Calculated properties

tetragonal carbon dioxide [P4₂/mnm], relaxed from P42/mnm
functional: r2SCAN+rVV10
mass per unit volume: 1.806 g/cm³
average nearest-neighbor distance ⟨d_NN⟩: 1.161 angstrom
lattice constant c: 4.604 angstrom
shortest interatomic distance involving C: 1.161 angstrom
experiment: CO2 (solid, Pa-3): density = 1.56 g/cm³ (solid)

tetragonal FeCo₂Ni [I4/mmm]
functional: DFT-PBEsol
mass per unit volume: 9.127 g/cm³
average nearest-neighbor distance ⟨d_NN⟩: 2.460 angstrom
lattice constant a: 3.480 angstrom
lattice constant c: 6.984 angstrom
mean Co-site bond distance (CN = 12): 2.463 angstrom

trigonal ZrNbSe₂Te₂ [P3m1]
functional: r2SCAN+rVV10
mass per unit volume: 6.297 g/cm³
average nearest-neighbor distance ⟨d_NN⟩: 2.716 angstrom
lattice constant a: 3.729 angstrom
lattice constant c: 13.08 angstrom
mean Zr-site bond distance (CN = 6): 2.774 angstrom

orthorhombic Y₃Fe₃Sn [Cmcm]
functional: DFT-PBEsol
mass per unit volume: 6.772 g/cm³
average nearest-neighbor distance ⟨d_NN⟩: 2.525 angstrom
lattice constant a: 4.192 angstrom
length of lattice vector b: 10.05 angstrom
lattice constant c: 12.87 angstrom
average distance from the Fe site to its first coordination shell: 2.103 angstrom